DFT results

compound & symmetry & system & theory & specific surface energy [J m⁻²] \\
\hline
FeCoPd & I4mm & (110) surface, 9.7 Å film & EAM (force field) & 1.80 \\